Calculated properties

When Sc4AgCu2Zn (R-3m) is calculated with BEEF-vdW, the density of states within about 0.4 eV of the Fermi level is 0.961 states/eV per atom.
We ran mBEEF on ScAs (P6_3/mmc) and found that its density of states within about 0.4 eV of the Fermi level is 0.114 states/eV per atom.
We ran PBEsol on neutral Vac_Pt (site 1 of 4) in SnPt9Mg2 (P4/mmm) (24-atom simulation cell) and found that its density of states within about 0.4 eV of the Fermi level is 0.692 states/eV per atom.
We ran r²SCAN on neutral Vac_Ti (next to 8 Ni and 6 Ti) in Ni2MoTi3 (P4/mmm) (24-atom simulation cell) and found that its density of states within about 0.4 eV of the Fermi level is 0.911 states/eV per atom.
We ran PBEsol on neutral Vac_Sc (next to 3 Au, 4 Ga and 1 Zn) in Ga2ZnAuSc4 (R-3m) (32-atom simulation cell) and found that its density of states within about 0.4 eV of the Fermi level is 0.683 states/eV per atom.
When W5Ta6Ti (Immm) is calculated with rev-vdW-DF2, the density of states within about 0.4 eV of the Fermi level is 0.915 states/eV per atom.
We ran HSE12 on a neutral Cu vacancy in La2PdCuGe2 (P-6m2) (24-atom cell) and found that its density of states within about 0.4 eV of the Fermi level is 0.327 states/eV per atom.
When a neutral As vacancy (next to 6 Nb) in TaNb7As2P6 (Cm) (32-atom cell) is calculated with HSE06, the density of states within about 0.4 eV of the Fermi level is 0.255 states/eV per atom.
When Y3PdAg2 (P-3m1) is calculated with optB88-vdW, the density of states within about 0.4 eV of the Fermi level is 0.745 states/eV per atom.
When Ru_Ir (next to 3 Al and 6 Th) in AlIrTh (P31m) (1/9 substitution) is calculated with mBEEF, the density of states within about 0.4 eV of the Fermi level is 0.632 states/eV per atom.
When neutral Vac_Mn in MnCuSeTe (Cm) (32-atom simulation cell) is calculated with PBEsol, the density of states within about 0.4 eV of the Fermi level is 0.606 states/eV per atom, the spin polarisation near the Fermi level is 8.89 %, the net spin moment of the cell is 3.752 μB and the largest spin moment on one atom is 3.956 μB.
When Al_Ni in infinite-layer NiLaO2 (1/8 substitution) is calculated with r²SCAN, the density of states within about 0.4 eV of the Fermi level is 0.095 states/eV per atom, the spin polarisation near the Fermi level is -12.71 %, the net spin moment of the cell is 1.736 μB and the largest spin moment on one atom is 1.163 μB.
We ran r2SCAN+SOC on Rh3Ru4 (P6_3/m) and found that its density of states within about 0.4 eV of the Fermi level is 1.014 states/eV per atom.
We ran OFR2 on a neutral Sn vacancy in Zr5Zn2Sn (Fmmm) (32-atom cell) and found that its density of states within about 0.4 eV of the Fermi level is 1.310 states/eV per atom.
We ran r²SCAN on Zn_Ga in Ga2Au5Ge2 (C2/m) (1/6 substitution) and found that its density of states within about 0.4 eV of the Fermi level is 0.337 states/eV per atom.
We ran HISS on TiAl3-type Pd3In (I4/mmm) and found that its density of states within about 0.4 eV of the Fermi level is 0.255 states/eV per atom.
We ran PBEsol on Sb substituting for Sn (site 3 of 3) in SnSi3 (Pm) (1 in 6) and found that its density of states within about 0.4 eV of the Fermi level is 0.203 states/eV per atom.
We ran r²SCAN on Cl substituting for N (site 2 of 2) in Al8C3N4 (R-3m) (1 in 12) and found that its density of states within about 0.4 eV of the Fermi level is 0.101 states/eV per atom.
We ran r²SCAN on TlLa5Se2S2 (Cm) and found that its density of states within about 0.4 eV of the Fermi level is 0.460 states/eV per atom and its energy of mixing from La5TlSe4 and La5TlS4 in the I4/m structure is 6.104 meV/atom.
When Bi_Sn (site 3 of 3) in Sn3Pt2MgSr2 (Cm) (1/12 substitution) is calculated with HSE06, the density of states within about 0.4 eV of the Fermi level is 0.323 states/eV per atom.
We ran PBEsol on Pd2Sb (Cc) and found that its density of states within about 0.4 eV of the Fermi level is 0.285 states/eV per atom.
We ran r2SCAN+rVV10 on neutral N_i in CoIr2Mn (P4/mmm) (32-atom simulation cell) (remark: doubtful) and found that its density of states within about 0.4 eV of the Fermi level is 0.885 states/eV per atom, its spin polarisation near the Fermi level is 12.20 %, its net spin moment of the cell is 33.38 μB and its largest spin moment on one atom is 3.353 μB.
We ran PBEsol on neutral Vac_Zn (next to 2 Ni and 9 Zn) in Zn6Ni (Cmcm) (28-atom simulation cell) and found that its density of states within about 0.4 eV of the Fermi level is 0.314 states/eV per atom.
When Pb_Ga in L12 GaFe3 (1/8 substitution) is calculated with HSE06, the density of states within about 0.4 eV of the Fermi level is 0.458 states/eV per atom, the spin polarisation near the Fermi level is -38.29 %, the net spin moment of the cell is 68.38 μB and the largest spin moment on one atom is 3.073 μB.
We ran MS-PBEl on Ta15PbW16 (I4mm) and found that its density of states within about 0.4 eV of the Fermi level is 0.684 states/eV per atom.
We ran r2SCAN+SOC on SrAs3 (C2/m) and found that its density of states within about 0.4 eV of the Fermi level is 0.086 states/eV per atom.
We ran WC on AlZr2Sc (P4/mmm) and found that its density of states within about 0.4 eV of the Fermi level is 0.984 states/eV per atom.
When Y2Cu2Te (P-6m2) is calculated with LDA, the density of states within about 0.4 eV of the Fermi level is 0.647 states/eV per atom.
We ran r²SCAN on Al substituting for Ge (site 5 of 5) in Ge5Si3C6 (Cm) (1 in 20) and found that its density of states within about 0.4 eV of the Fermi level is 0.036 states/eV per atom.
When Sr_Ba in AlInPd2Ba (Cmme) (1/6 substitution) is calculated with PBEsol, the density of states within about 0.4 eV of the Fermi level is 0.523 states/eV per atom.
We ran HSE03 on neutral Ga_Co in GaCoZr4 (P4/mcc) (24-atom simulation cell) and found that its density of states within about 0.4 eV of the Fermi level is 0.989 states/eV per atom.
We ran HSE06 on Fe_V in V2TiHf2S10 (P-3m1) (1/6 substitution) (remark: doubtful: the cells may differ in a second way, such as a distortion that only some of them made, so their differences needn't come from the stated change) and found that its density of states within about 0.4 eV of the Fermi level is 0.098 states/eV per atom and its spin polarisation near the Fermi level is 82.28 %.